Q: What does r2SCAN+rVV10 give for the (110) surface of Al2AsP (I-42d)?
A: The surface energy is 1.07 J/m².

Task: estimate the HSE06 result for Cd3BeTe4 (P-43m).
Answer: calculated Eg 2.10 eV

Q: What does r2SCAN give for B3 Ni1 Ti1 (Cmcm, #63) (remark: the magnetic order is undecided)?
A: The maximum on-site magnetic moment is 0.23 μ_B, the saturation magnetization is 0.09 T, the unsigned degree of spin polarisation at EF is 20 % and the energy of the lowest non-ferromagnetic order relative to the ferromagnetic state is 1 meV per magnetic atom.

Q: What does r2SCAN+rVV10 give for MnC₆O₂N₆H₈ (C2/m, #12)?
A: The magnetic moment per atom is 0.00 Bohr magnetons per atom.

Task: estimate the r2SCAN+U result for Cs2 Cu3 F10 Ni1 (P-1, #2).
Answer: rigidity modulus 17 GPa and tensile modulus 46 GPa

Q: What does r2SCAN give for rock-salt InP (Fm-3m)?
A: The magnetic moment per atom is 0.00 Bohr magnetons per atom.

Task: estimate the r2SCAN result for Cu1 O4 Ru1 (331) (Cmmm, #65).
Answer: surface energy 0.93 J/m²

Task: estimate the a learned potential, Reuss's bound at 300 K, on a structure that the potential relaxed and DFT didn't result for Au2 In3 Li3 (R3m, #160).
Answer: MLFF Reuss bound on the bulk modulus at T = 300 K 62.9 GPa

Q: What does r2SCAN give for Mo2 V7 W2 (20-1) (C2/m, #12)?
A: The surface energy is 2.94 J/m².

Q: What does r2SCAN give for Cu1 O1 Y3 (Cmcm, #63) (spin-unpolarized)?
A: The K0 is 82 GPa.

Task: estimate the derived from the RPA on the volume (on r2SCAN's orbitals) result for Ag1 Al1 Sn1 Te4 (I-4, #82).
Answer: theoretical density from the RPA equilibrium volume 5.51 g/cm^3

Q: What does r2SCAN give for Ca3 Ge3 Ni2 (Cmcm, #63)?
A: The magnetic moment per atom is 0.00 Bohr magnetons per atom.

Q: What does HSE06 give for Cs2Ba2O3 (R-3m)?
A: The calculated Eg^dir is 2.39 eV.

Q: What does r2SCAN give for Co1 Eu1 Ge3 (101) (I4mm, #107)?
A: The surface energy is 1.14 J/m².

Q: What does r2SCAN give for Al3 Re1 Ti2 (P6₃/mmc, #194)?
A: The ρ_calc is 6.38 g/cm^3, the E_compound − E_competing phases is 72 meV atom⁻¹, the cohesion energy is 5.03 eV/atom and the total DOS at the Fermi energy is 0.54 per eV per atom.

Q: What does r2SCAN give for Al1 I1 O6 Sr1 (0001) (P-31c, #163) (remark: may be polar)?
A: The surface energy is 2.29 J/m².

Task: estimate the r2SCAN+rVV10 result for W3MoS8 (P-6m2).
Answer: rigidity modulus 42 GPa and tensile modulus 103 GPa

Q: What does r2SCAN give for D03 trimanganese silicide?
A: The maximum on-site magnetic moment is 3.08 μ_B, the saturation magnetization is 0.26 T, the unsigned degree of spin polarisation at EF is 100 % and the energy of the lowest non-ferromagnetic order relative to the ferromagnetic state is -124 meV per magnetic atom.
In experiments on Mn3Si (Fm-3m), the ordered moment is 1.7 μB (DO3, for Mn, B site, neutron diffraction).

Task: estimate the G₀W₀@r2SCAN result for double perovskite Ba₂ScNbO₆ (Fm-3m, #225).
Answer: calculated direct–fundamental quasiparticle gap difference (G₀W₀, electron–hole interaction neglected) 0.00 eV

Task: estimate the HSE06 result for Bi2 Cd1 O5 (Pbca, #61).
Answer: calculated Eg 1.44 eV

Task: estimate the r2SCAN+rVV10 result for spinel MgSc₂Te₄.
Answer: ρ_calc 4.74 g/cm^3, E_compound − E_competing phases 8 meV atom⁻¹ and cohesion energy 4.21 eV/atom

Task: estimate the r2SCAN result for Ba2 O6 Os1 Sc1 (111) (Fm-3m, #225).
Answer: surface energy 1.61 J/m²

Q: What does r2SCAN give for Al1 Co3 Fe2 (110) (Cmmm, #65)?
A: The work function Φ is 4.38 eV.

Task: estimate the PBE0 result for Al2 O7 Si2 (C2/c, #15).
Answer: calculated Eg^dir 7.92 eV, ρ_calc 3.18 g/cm^3 and E_compound − E_competing phases 19 meV atom⁻¹
When Al2 O7 Si2 (metakaolinite) is measured, the density is 2.6 g/cm³ (298 K).